solid In2(CH2SiMe3)4(dmae)2 (CH2SiMe3 has SMILES C[Si](C)(C)[CH2-]), crystal of discrete molecules packed in C2/c, 2 f.u. in the primitive cell / rev-vdW-DF2 / average In–O bond length: 2.228 Å / average In–C bond length: 2.191 Å / average In–N bond length: 2.583 Å / intermolecular d_min(H···H): 2.12 Å / shortest intermolecular d(C···H): 2.80 Å / intermolecular d_min(C···C): 3.75 Å